Computed values

Compound & Method & Remark & Result \\
\hline
CH3N(C)CH on the (0001) surface of ruthenium & rev-vdW-DF2 & this method missed its lab check & formation energy referenced to gas-phase CH4, NH3 and H2 3.05 eV \\
CC(O)O on the (110) surface of molybdenum & optB88-vdW//rev-vdW-DF2 & the same calculation in rev-vdW-DF2 missed its lab check & formation energy referenced to gas-phase CH4, H2O and H2 1.72 eV \\